DFT results

HfxSm1−xN (x = 0.233) (Fm-3m, No. 225), chemically disordered alloy
functional: r²SCAN
ΔH_f: -1.79 eV atom⁻¹

LiPb(CO3)2 (R-3)
functional: r²SCAN
ΔH_f: -1.51 eV atom⁻¹

Y1 Zr3 (P-6m2, No. 187)
functional: r²SCAN
ΔH_f: 0.09 eV atom⁻¹

Pr1 Pt1 (Pnma, No. 62)
functional: PBE0
ΔH_f: -1.25 eV atom⁻¹
expt.: Pr1 Pt1 (Cmcm): formation enthalpy = -206.9 kJ/mol (298 K, high temperature calorimetry)

C2 Sb1 Y4 (Cmcm, No. 63)
functional: r²SCAN
ΔH_f: -0.72 eV atom⁻¹

Br5 Pu1 Sn1 (P-1, No. 2)
functional: r2SCAN+rVV10
ΔH_f: -1.42 eV atom⁻¹

K3Np2O7 (C2)
functional: r²SCAN
ΔH_f: -2.82 eV atom⁻¹

rock-salt vanadium monoxide
functional: PBE0
ΔH_f: -2.51 eV atom⁻¹
expt.: formation enthalpy = -420 kJ/mol (NaCl type)

Ca3Ni6Si2 (Im-3m)
functional: r²SCAN
ΔH_f: -0.39 eV atom⁻¹

Br10 Ir1 Sm6 (P-1, No. 2)
functional: r2SCAN+rVV10
ΔH_f: -1.88 eV atom⁻¹

Cs2 I4 Ni1 (P4/mmm, No. 123)
functional: r2SCAN+U+rVV10
ΔH_f: -1.01 eV atom⁻¹

zinc-blende aluminum antimonide
functional: MS2
ΔH_f: -0.23 eV atom⁻¹
expt.: formation enthalpy = -50.2 kJ/mol (zincblende, 300 K)